Simulation summary

Task: estimate the DFT-r2SCAN result for WMoRuCo5 [C2] (-0.8% uniaxial strain along [010]).
Answer: V/N 11.7 A^3/atom

Q: What does DFT-PBEsol give for Sn5C3Si2 [Imm2]?
A: The V/N is 20.2 A^3/atom.

Task: estimate the DFT-PBEsol result for Ta2Si [I4/mcm] (+1.6% uniaxial strain along [110]).
Answer: V/N 15.9 A^3/atom

Q: What does DFT-PBEsol give for HfZr6In [Amm2, no. 38] (uniaxial strain ε = -1.6% along [001])?
A: The V/N is 21.8 A^3/atom.